r²SCAN run on Ag6LaF12 (R-3, No. 148) finished: effective hole mass parallel to the ab plane = 3.0 m_0, c-axis hole effective mass = 10 m_0
r2SCAN+rVV10 run on ordered Sr4As0.5P2.5 (I-4, No. 82) finished: mean atomic volume = 28 Å³ per atom
r²SCAN run on Re2ThRb2N6 (C2/m, No. 12) finished: Rb-site V_zz = 3.65 ×10²¹ V/m², quadrupole asymmetry parameter for rubidium = 0.22, modulus of the rubidium nuclear quadrupole coupling e²Qq/h = 11.8 MHz, highest ν_NQR(Rb) = 5.94 MHz, Th-site V_zz = 13.6 ×10²¹ V/m², quadrupole asymmetry parameter for thorium = 0.57
r2SCAN+U run on Ni2PbF6 (P-31m, No. 162) finished: electron effective mass m_n* (density of states) = 13 m_0, effective density of states in the conduction band at room temperature = 1.2e+21 per cm³, energy of the next same-spin conduction band above the lowest conduction band = 0.00 eV, hole eff. mass = 2.1 m_0, hole density-of-states effective mass = 3.2 m_0, effective density of states in the valence band at room temperature = 1.4e+20 per cm³
r²SCAN run on Ti2ZrHfN4 (P2/m, No. 10) finished: width of the hyperbolic frequency range = 0.00 eV, average interband contribution to Im(ε) in the 800–2500 nm range = 15
r2SCAN+U run on PuCsBr2Cl6 (P-1, No. 2) finished: mean atomic volume = 36 Å³ per atom
HSE run on CuPt-ordered In0.5Ga0.5Sb finished: theoretical minimum direct energy gap = 0.16 eV, theoretical SOC-corrected band gap = 0.00 eV [observed: In0.5Ga0.5Sb (alloy, F-43m): band gap = 0.34 eV, band gap = 0.43 eV]
r²SCAN run on Sn3AlV12 (Pmmm, No. 47) finished: V 3d partial density of states at the Fermi level per eV per V atom = 0.72, Al 3p partial density of states at the Fermi level per eV per Al atom = 0.24, Sn 5s partial density of states at the Fermi level per eV per Sn atom = 0.015, Sn 5p partial density of states at the Fermi level per eV per Sn atom = 0.14
r2SCAN+rVV10 run on AgK2CsI4 (Cmcm, No. 63) finished: modulus of the potassium nuclear quadrupole coupling e²Qq/h = 0.805 MHz, highest ν_NQR(K) = 0.403 MHz, Ag-site V_zz = -1.00 ×10²¹ V/m², quadrupole asymmetry parameter for silver = 0.26
r²SCAN run on Np2K2O7 (Imma, No. 74) finished: net magnetization = 0.0 μ_B/atom
r²SCAN run on MoSc3 (Pnma, No. 62) finished: mean atomic volume = 22 Å³ per atom
r²SCAN run on Ti4ZrN6 (Cmcm, No. 63) finished: stiffness coefficient c44 = 140 GPa, stiffness coefficient c55 = 157 GPa, stiffness coefficient c66 = 203 GPa
r²SCAN run on Hf4VIn3 (P4/mmm) finished: net magnetization = 0.0 μ_B/atom
r²SCAN run on Pd5TiSb (P4/mmm, No. 123) finished: unscreened Drude ħω_p = 2.30 eV, minimum principal-axis bare plasma energy ħω_p,min = 1.85 eV, quasi-static Q_LSPR (−ε_1/ε_2) at 633 nm = 0.02, total solar absorptance of an opaque surface = 37 %, fraction of daylight transmitted by a 10-nm-thick film = 12 %, width of the hyperbolic frequency range = 0.00 eV
r²SCAN run on LaYMg2Au4 (R-3m) finished: stiffness coefficient c11 = 121 GPa, stiffness coefficient c12 = 71.0 GPa, stiffness coefficient c13 = 65.7 GPa, stiffness coefficient c33 = 83.3 GPa, stiffness coefficient c44 = 29.7 GPa, stiffness coefficient c14 = -0.4 GPa
r²SCAN run on Ni19Si12 (C2) finished: formation energy per atom = -0.5 eV/atom
r2SCAN+U+rVV10 run on TlHgMnCl5 (C2/c) finished: mean atomic volume = 28 Å³ per atom
r2SCAN+rVV10 run on YAgCs2Cl6 (Fm-3m, No. 225) finished: electron effective mass = 1.10 m_0
r2SCAN+U run on MnAgO3 (Cmmm, No. 65) finished: average Ag Bader charge = 0.98 e, average Mn Bader charge = 2.00 e, average O Bader charge = -0.99 e
GW (G₀W₀@r2SCAN) run on chalcopyrite Ga0.5Al0.5As finished: theoretical VBM–CBM gap = 2.3 eV
r²SCAN run on ZnFe3Hf2 (P63/mmc, No. 194) finished: theoretical VBM–CBM gap = 0.0 eV
r²SCAN run on Y2RhAl (P21/m) finished: ε_2^inter(0.5 eV) = 67, ε_2^inter(0.75 eV) = 58, ε_2^inter(1 eV) = 46, ε_2^inter(1.25 eV) = 33, ε_2^inter(1.5 eV) = 27, ε_2^inter(2 eV) = 13
r2SCAN+rVV10 run on C10H6Br2Cl2CuF2N2 (P21/c, No. 14) finished: E_hull = 288 meV per atom, cohesion energy = 4.72 eV/atom, mass density = 2.44 g/cm3
r²SCAN run on Zr2Ru (P4/mmm) finished: plasma frequency = 4.17 eV, rms Fermi velocity ⟨v_F²⟩^(1/2) = 4.78 ×10⁵ m/s, resistivity–mean free path product (ρλ) = 14.2 ×10⁻¹⁶ Ω m², minimum plasma frequency = 3.41 eV, largest principal value of ω_p = 4.50 eV, figure of merit ρλ along the optimal transport axis = 12.2 ×10⁻¹⁶ Ω m²